DFT results

TiAuZnSi in Pmmm; HSE06; formation enthalpy -0.35 eV atom⁻¹
IrPt in Pmma; LDA; formation enthalpy 0.18 eV atom⁻¹
orthorhombic BaTe₄Tl₂ in Cccm; LDA (remark: doubtful: it includes the strain energy of another functional's geometry); formation enthalpy -0.53 eV atom⁻¹
Nb4Se7S in R3m; rVV10; formation enthalpy -0.85 eV atom⁻¹
BaMgPd2 in R-3m; LDA; formation enthalpy -0.53 eV atom⁻¹
tetragonal HfScSnZn in P4mm; PET-OMat-S (machine-learned potential); formation enthalpy -0.29 eV atom⁻¹
trigonal N₃Sc₂Y in P-3m1; PET-OMAD-S (machine-learned potential); formation enthalpy -1.98 eV atom⁻¹
orthorhombic CaO₈SZr₂ in Cmmm; LAK (remark: doubtful: it includes the strain energy of another functional's geometry); formation enthalpy -2.61 eV atom⁻¹
Rb3KI8 in Cm; PET-OMAD-S (machine-learned potential); formation enthalpy -1.16 eV atom⁻¹
monoclinic Al₂AsGa₂PSb₂ in C2; WC; formation enthalpy -0.26 eV atom⁻¹
hexagonal BeBiNa in P6₃/mmc; r²SCAN; formation enthalpy -0.11 eV atom⁻¹
orthorhombic AlC₄HfNb₂ in Pmmm; PET-OMAD-S (machine-learned potential); formation enthalpy -0.46 eV atom⁻¹
cubic LiRhSbSc in F-43m; PET-OMAD-S (machine-learned potential); formation enthalpy -0.87 eV atom⁻¹
trigonal SSe₂TeZr₂ in P3m1; BEEF-vdW; formation enthalpy -1.29 eV atom⁻¹
cubic BaKO₆Ti₂ in Fm-3m; HSE06; formation enthalpy -2.71 eV atom⁻¹
orthorhombic C₄Nb₂TiW in Pmm2; SCAN+rVV10 (remark: doubtful: it includes the strain energy of another functional's geometry); formation enthalpy -0.18 eV atom⁻¹
orthorhombic Cd₂Hg₃S₃Se₂ in Imm2; r2SCAN+D3(BJ); formation enthalpy -0.46 eV atom⁻¹
orthorhombic Cu₃Ni₃Pt₂ in Fmmm; r2SCAN+rVV10; formation enthalpy -0.06 eV atom⁻¹
rhombohedral Ge₇Pb in R3; vdW-DF3-opt1 (remark: doubtful: it includes the strain energy of another functional's geometry); formation enthalpy 0.19 eV atom⁻¹
monoclinic Au₁₀InSn in C2/m; vdW-DF3-opt2; formation enthalpy -0.05 eV atom⁻¹
tetragonal PbS₄Si in I-4; r²SCAN; formation enthalpy -0.45 eV atom⁻¹
monoclinic AsBa₄BrClRh in P2/m; r²SCAN; formation enthalpy -1.60 eV atom⁻¹
Ti2PtAl3 in R-3m; vdW-DF-cx; formation enthalpy -0.65 eV atom⁻¹
tetragonal Al₅NiRu₄ in P4/mmm; optB88-vdW; formation enthalpy -0.67 eV atom⁻¹